[r2SCAN meta-GGA] Ti₂CO₂ (I4/mmm) (remark: doubtful: it includes the strain energy of another functional's geometry): ΔEf = -1.35 eV/atom
[PBE+D3(BJ)] TaNbS₄ (P6̄m2): ΔEf = -1.16 eV/atom
[DFT (PBE)] Nb₃Cr₂Ga₁₁Al₂ (Cmmm): ΔEf = -0.21 eV/atom
[DFT (PBEsol)] InCuO (Cmme) (remark: doubtful: it includes the strain energy of another functional's geometry): ΔEf = -0.42 eV/atom
[PET-OMat-S+D3(BJ) (machine-learned potential)] Ga₂SeS (P6̄m2), P-6m2 order with 0% unlike pairs: ΔEf = -0.63 eV/atom
[DFT (PBEsol)] Hg5Se4Te (I-4m2): ΔEf = -0.17 eV/atom
[DFT (PBEsol)] Mg₃S₂Se (P3m1): ΔEf = -1.34 eV/atom
[RPBE] Pb₃ZrTi₂O₉ (Pm) (remark: doubtful: it includes the strain energy of another functional's geometry): ΔEf = -2.24 eV/atom